DFT results

PTe16Se7O56 (space group Cm) by HSE06+D3 → formation energy -0.88 eV per atom
NbNi2B2 (space group Pmmn), (101) surface by r²SCAN → surface energy 2.60 J m-2
clinopyroxene ZnSiO3 (space group C2/c), (100) surface by r²SCAN+rVV10 → surface energy 1.20 J m-2
KV₂Te₃ (space group R3̄m) by r²SCAN+rVV10 → theoretical density 5.29 g/cm^3, energy relative to competing phases 51 meV/atom, cohesion energy 3.74 eV per atom, N(EF) 0.94 per eV per atom